formula, symmetry, method, remark, result
LiScGe, No. 189, DFT (r2SCAN), "only rough, in a semimetal", intermediate-to-maximum principal plasma frequency ratio 0.63
GaSn2Bi, I-42d, r2SCAN+rVV10, -, intermediate-to-maximum principal plasma frequency ratio 1; fraction of incident solar radiation absorbed by a flat surface 52 %; visible light transmittance of a film 10 nm thick 26 %; plasmonic figure of merit −ε′/ε″ at 1550 nm 0.00; 1550 nm reflectivity 54 %; reflectance contrast between polarisations at 1550 nm 1 points
SrCa2LaIr, P4/mmm, DFT (r2SCAN), -, intermediate-to-maximum principal plasma frequency ratio 1; fraction of incident solar radiation absorbed by a flat surface 41 %; visible light transmittance of a film 10 nm thick 42 %; plasmonic figure of merit −ε′/ε″ at 633 nm 0.47; 633 nm reflectivity 58 %; reflectance contrast between polarisations at 633 nm 14 points
YMg3Pd4GeSb3, No. 215, r2SCAN+rVV10, -, intermediate-to-maximum principal plasma frequency ratio 1; fraction of incident solar radiation absorbed by a flat surface 46 %; visible light transmittance of a film 10 nm thick 67 %; plasmonic figure of merit −ε′/ε″ at 633 nm 0.07; 633 nm reflectivity 28 %; reflectance contrast between polarisations at 633 nm 0 points
CaAu, Pm-3m, DFT (r2SCAN), -, intermediate-to-maximum principal plasma frequency ratio 1; fraction of incident solar radiation absorbed by a flat surface 30 %; visible light transmittance of a film 10 nm thick 57 %; plasmonic figure of merit −ε′/ε″ at 633 nm 1.06; 633 nm reflectivity 59 %; reflectance contrast between polarisations at 633 nm 0 points
Mn2Al, I4/mmm, DFT (r2SCAN), -, intermediate-to-maximum principal plasma frequency ratio 0.49; fraction of incident solar radiation absorbed by a flat surface 45 %; visible light transmittance of a film 10 nm thick 24 %; plasmonic figure of merit −ε′/ε″ at 633 nm 0.00; 633 nm reflectivity 52 %; reflectance contrast between polarisations at 633 nm 4 points
Th2SBr2, R-3m, r2SCAN+rVV10, -, intermediate-to-maximum principal plasma frequency ratio 1; fraction of incident solar radiation absorbed by a flat surface 51 %; visible light transmittance of a film 10 nm thick 58 %; plasmonic figure of merit −ε′/ε″ at 633 nm 0.15; 633 nm reflectivity 49 %; reflectance contrast between polarisations at 633 nm 2 points
SnBi4Sb4Se, No. 79, r2SCAN+rVV10, "only rough, in a semimetal", intermediate-to-maximum principal plasma frequency ratio 1
Pd2In2Ga, No. 164, DFT (r2SCAN), -, intermediate-to-maximum principal plasma frequency ratio 1; fraction of incident solar radiation absorbed by a flat surface 40 %; visible light transmittance of a film 10 nm thick 22 %; plasmonic figure of merit −ε′/ε″ at 633 nm 0.08; 633 nm reflectivity 57 %; reflectance contrast between polarisations at 633 nm 6 points
LiLa2Ge6, No. 38, DFT (r2SCAN), -, intermediate-to-maximum principal plasma frequency ratio 0.90; fraction of incident solar radiation absorbed by a flat surface 38 %; visible light transmittance of a film 10 nm thick 34 %; plasmonic figure of merit −ε′/ε″ at 633 nm 0.32; 633 nm reflectivity 59 %; reflectance contrast between polarisations at 633 nm 31 points
Y8CuP5S3, No. 194, DFT (r2SCAN), -, intermediate-to-maximum principal plasma frequency ratio 1; fraction of incident solar radiation absorbed by a flat surface 56 %; visible light transmittance of a film 10 nm thick 64 %; plasmonic figure of merit −ε′/ε″ at 633 nm 0.00; 633 nm reflectivity 25 %; reflectance contrast between polarisations at 633 nm 10 points
beta-diplatinum silicide, -, DFT (r2SCAN), -, intermediate-to-maximum principal plasma frequency ratio 0.81; fraction of incident solar radiation absorbed by a flat surface 47 %; visible light transmittance of a film 10 nm thick 15 %; plasmonic figure of merit −ε′/ε″ at 633 nm 0.00; 633 nm reflectivity 55 %; reflectance contrast between polarisations at 633 nm 1 points
Pd2PtHgIn2, Pmc21, DFT (r2SCAN), -, intermediate-to-maximum principal plasma frequency ratio 0.94; fraction of incident solar radiation absorbed by a flat surface 30 %; visible light transmittance of a film 10 nm thick 48 %; plasmonic figure of merit −ε′/ε″ at 800 nm 4.02; 800 nm reflectivity 90 %; reflectance contrast between polarisations at 800 nm 1 points
TiWN2, No. 123, DFT (r2SCAN), -, intermediate-to-maximum principal plasma frequency ratio 1; fraction of incident solar radiation absorbed by a flat surface 13 %; visible light transmittance of a film 10 nm thick 35 %; plasmonic figure of merit −ε′/ε″ at 633 nm 3.38; 633 nm reflectivity 90 %; reflectance contrast between polarisations at 633 nm 2 points
MgAl2Zr7N11, No. 8, DFT (r2SCAN), -, intermediate-to-maximum principal plasma frequency ratio 0.99; fraction of incident solar radiation absorbed by a flat surface 62 %; visible light transmittance of a film 200 nm thick 2 %; 555 nm reflectivity 19 %; reflectance contrast between polarisations at 555 nm 15 points
NaThS2, No. 166, r2SCAN+rVV10, -, intermediate-to-maximum principal plasma frequency ratio 1; fraction of incident solar radiation absorbed by a flat surface 73 %; visible light transmittance of a film 10 nm thick 84 %; plasmonic figure of merit −ε′/ε″ at 633 nm 0.00; 633 nm reflectivity 12 %; reflectance contrast between polarisations at 633 nm 11 points
BiSnTe, P-3m1, r2SCAN+rVV10, "only rough, in a semimetal", intermediate-to-maximum principal plasma frequency ratio 0.90
SrMg3Ga2, P6/mmm, DFT (r2SCAN), -, intermediate-to-maximum principal plasma frequency ratio 0.85; fraction of incident solar radiation absorbed by a flat surface 29 %; visible light transmittance of a film 10 nm thick 29 %; plasmonic figure of merit −ε′/ε″ at 350 nm 0.96; 350 nm reflectivity 64 %; reflectance contrast between polarisations at 350 nm 5 points
Na4PtIn, No. 194, DFT (r2SCAN), -, intermediate-to-maximum principal plasma frequency ratio 1; fraction of incident solar radiation absorbed by a flat surface 26 %; visible light transmittance of a film 10 nm thick 63 %; plasmonic figure of merit −ε′/ε″ at 633 nm 2.16; 633 nm reflectivity 77 %; reflectance contrast between polarisations at 633 nm 13 points
La4GeI5, No. 12, r2SCAN+rVV10, -, intermediate-to-maximum principal plasma frequency ratio 0.50; fraction of incident solar radiation absorbed by a flat surface 72 %; visible light transmittance of a film 10 nm thick 69 %; plasmonic figure of merit −ε′/ε″ at 633 nm 0.00; 633 nm reflectivity 18 %; reflectance contrast between polarisations at 633 nm 6 points
Ca4TlPb3, No. 123, DFT (r2SCAN), -, intermediate-to-maximum principal plasma frequency ratio 1; fraction of incident solar radiation absorbed by a flat surface 25 %; visible light transmittance of a film 10 nm thick 56 %; plasmonic figure of merit −ε′/ε″ at 800 nm 2.51; 800 nm reflectivity 86 %; reflectance contrast between polarisations at 800 nm 5 points
Pd5HgS, No. 123, DFT (r2SCAN), -, intermediate-to-maximum principal plasma frequency ratio 0.94; fraction of incident solar radiation absorbed by a flat surface 39 %; visible light transmittance of a film 10 nm thick 23 %; plasmonic figure of merit −ε′/ε″ at 633 nm 0.24; 633 nm reflectivity 60 %; reflectance contrast between polarisations at 633 nm 6 points
CaLa3Rh8, No. 160, DFT (r2SCAN), -, intermediate-to-maximum principal plasma frequency ratio 1; fraction of incident solar radiation absorbed by a flat surface 37 %; visible light transmittance of a film 10 nm thick 24 %; plasmonic figure of merit −ε′/ε″ at 800 nm 0.22; 800 nm reflectivity 68 %; reflectance contrast between polarisations at 800 nm 0 points
CaAu5, No. 216, DFT (r2SCAN), -, intermediate-to-maximum principal plasma frequency ratio 1; fraction of incident solar radiation absorbed by a flat surface 38 %; visible light transmittance of a film 10 nm thick 28 %; plasmonic figure of merit −ε′/ε″ at 633 nm 0.48; 633 nm reflectivity 62 %; reflectance contrast between polarisations at 633 nm 0 points
ErCoGa, No. 62, DFT (r2SCAN), -, intermediate-to-maximum principal plasma frequency ratio 0.81; fraction of incident solar radiation absorbed by a flat surface 45 %; visible light transmittance of a film 10 nm thick 26 %; plasmonic figure of merit −ε′/ε″ at 300 nm 0.03; 300 nm reflectivity 43 %; reflectance contrast between polarisations at 300 nm 7 points
PdCu3Be4, No. 139, DFT (r2SCAN), -, intermediate-to-maximum principal plasma frequency ratio 1; fraction of incident solar radiation absorbed by a flat surface 13 %; visible light transmittance of a film 10 nm thick 52 %; plasmonic figure of merit −ε′/ε″ at 800 nm 5.32; 800 nm reflectivity 94 %; reflectance contrast between polarisations at 800 nm 1 points
Hf5Te4, No. 87, DFT (r2SCAN), -, intermediate-to-maximum principal plasma frequency ratio 0.99; fraction of incident solar radiation absorbed by a flat surface 49 %; visible light transmittance of a film 10 nm thick 37 %; plasmonic figure of merit −ε′/ε″ at 633 nm 0.04; 633 nm reflectivity 48 %; reflectance contrast between polarisations at 633 nm 14 points
LaAu3In2, P63/mmc, DFT (r2SCAN), -, intermediate-to-maximum principal plasma frequency ratio 1; fraction of incident solar radiation absorbed by a flat surface 31 %; visible light transmittance of a film 10 nm thick 17 %; plasmonic figure of merit −ε′/ε″ at 633 nm 0.50; 633 nm reflectivity 68 %; reflectance contrast between polarisations at 633 nm 1 points
Ca2Al3Si5, No. 6, DFT (r2SCAN), -, intermediate-to-maximum principal plasma frequency ratio 0.85; fraction of incident solar radiation absorbed by a flat surface 55 %; visible light transmittance of a film 10 nm thick 29 %; plasmonic figure of merit −ε′/ε″ at 250 nm 0.78; 250 nm reflectivity 64 %; reflectance contrast between polarisations at 250 nm 1 points
Ba3La2Ge2Se4, No. 166, r2SCAN+rVV10, -, intermediate-to-maximum principal plasma frequency ratio 1; fraction of incident solar radiation absorbed by a flat surface 66 %; visible light transmittance of a film 200 nm thick 1 %; plasmonic figure of merit −ε′/ε″ at 555 nm 0.00; 555 nm reflectivity 21 %; reflectance contrast between polarisations at 555 nm 4 points
CaPtSi, No. 198, DFT (r2SCAN), -, intermediate-to-maximum principal plasma frequency ratio 1; fraction of incident solar radiation absorbed by a flat surface 47 %; visible light transmittance of a film 10 nm thick 25 %; plasmonic figure of merit −ε′/ε″ at 633 nm 0.00; 633 nm reflectivity 56 %; reflectance contrast between polarisations at 633 nm 0 points
ScIr3B, Pm-3m, DFT (r2SCAN), -, intermediate-to-maximum principal plasma frequency ratio 1; fraction of incident solar radiation absorbed by a flat surface 51 %; visible light transmittance of a film 10 nm thick 24 %; plasmonic figure of merit −ε′/ε″ at 633 nm 0.00; 633 nm reflectivity 41 %; reflectance contrast between polarisations at 633 nm 0 points